{"compound": "Tl₂CrNpO₈", "space_group": "Cmmm", "method": "HSE06", "calculated min. direct gap [eV]": 2.29}
{"compound": "MgScAlS₄", "space_group": "Imma", "method": "r2SCAN", "calculated min. direct gap [eV]": 1.48}
{"compound": "CoCrV4O12", "space_group": "P1", "method": "HSE06", "calculated min. direct gap [eV]": 1.63}
{"compound": "Cs₄Au₂BiP", "space_group": "Amm2", "method": "HSE06", "calculated min. direct gap [eV]": 1.71, "calculated electronic band gap Eg with SOC included [eV]": 1.38, "calculated lowest direct energy gap with spin–orbit effects [eV]": 1.57}
{"compound": "SrAuScSe₃", "space_group": "P2₁/m", "method": "HSE06", "calculated min. direct gap [eV]": 0.52, "calculated electronic band gap Eg with SOC included [eV]": 0.48, "calculated lowest direct energy gap with spin–orbit effects [eV]": 0.48}
{"compound": "Rb₂Cu₂ThTe₄", "space_group": "C2/m", "method": "HSE06", "calculated min. direct gap [eV]": 1.00, "calculated electronic band gap Eg with SOC included [eV]": 0.89, "calculated lowest direct energy gap with spin–orbit effects [eV]": 0.89}
{"compound": "C₆H₆BFO₂", "space_group": "P2₁/c", "method": "HSE06", "calculated min. direct gap [eV]": 4.87, "calculated electronic band gap Eg with SOC included [eV]": 4.85}
{"compound": "CsNaCdSe₂", "space_group": "I4̄m2", "method": "HSE06", "calculated min. direct gap [eV]": 2.24, "calculated electronic band gap Eg with SOC included [eV]": 2.17}
{"compound": "Rb₃NaIr₂O₈", "space_group": "C2/m", "method": "HSE06", "calculated min. direct gap [eV]": 1.91}
{"compound": "C₄H₁₂Cu₂F₄N₂O₄", "space_group": "C2/c", "method": "HSE06", "calculated min. direct gap [eV]": 4.20}
{"compound": "TlEuBr3", "space_group": "Cmcm", "method": "HSE06", "calculated min. direct gap [eV]": 2.62}
{"compound": "Ag₂S", "space_group": "Cmcm", "method": "HSE06", "calculated min. direct gap [eV]": 2.25, "calculated electronic band gap Eg with SOC included [eV]": 2.08, "lab value": "Ag2S (P21/c): band gap 0.9 eV (300 K); Ag2S (monoclinic, P21/c): band gap 1.0 eV"}
{"compound": "NaAc₄AuO₈", "space_group": "Cmmm", "method": "HSE06", "calculated min. direct gap [eV]": 3.46, "calculated electronic band gap Eg with SOC included [eV]": 3.36, "calculated lowest direct energy gap with spin–orbit effects [eV]": 3.38}
{"compound": "LiTlSrF₆", "space_group": "P312", "method": "HSE06", "calculated min. direct gap [eV]": 5.78, "calculated electronic band gap Eg with SOC included [eV]": 5.64, "calculated lowest direct energy gap with spin–orbit effects [eV]": 5.75}
{"compound": "RbCdInCl₆", "space_group": "P312", "method": "HSE06", "calculated min. direct gap [eV]": 5.07, "calculated electronic band gap Eg with SOC included [eV]": 5.04}
{"compound": "Ag(NH₃)₂F·2NH₃", "space_group": "Pnna", "method": "HSE06", "calculated min. direct gap [eV]": 4.45, "calculated electronic band gap Eg with SOC included [eV]": 4.44}
{"compound": "Tl2PbUSe4", "space_group": "P2/m", "method": "r2SCAN+rVV10", "calculated min. direct gap [eV]": 0.58}
{"compound": "NaAlSiS₄", "space_group": "Cmcm", "method": "HSE06", "calculated min. direct gap [eV]": 3.47, "calculated electronic band gap Eg with SOC included [eV]": 3.45}
{"compound": "C₁₆H₁₆O₅S", "space_group": "P1̄", "method": "r2SCAN+rVV10", "calculated min. direct gap [eV]": 2.97}
{"compound": "C14H16Cl2N4O4", "space_group": "C2/c", "method": "HSE06", "calculated min. direct gap [eV]": 4.06, "calculated electronic band gap Eg with SOC included [eV]": 4.00}
{"compound": "chalcopyrite BeGeP₂", "method": "HSE06", "calculated min. direct gap [eV]": 1.92, "calculated electronic band gap Eg with SOC included [eV]": 1.58}
{"compound": "TaTl₃Po₄", "space_group": "I4̄3m", "method": "HSE06", "calculated min. direct gap [eV]": 1.68, "calculated electronic band gap Eg with SOC included [eV]": 0.88, "calculated lowest direct energy gap with spin–orbit effects [eV]": 0.99}
{"compound": "SrAl12O19", "space_group": "P63/mmc", "method": "HSE06", "calculated min. direct gap [eV]": 6.55, "calculated electronic band gap Eg with SOC included [eV]": 6.55, "lab value": "band gap 7.6 eV (magnetoplumbite, approximate)"}
{"compound": "Ba3H5Br", "space_group": "Cmcm", "method": "r2SCAN", "calculated min. direct gap [eV]": 3.25}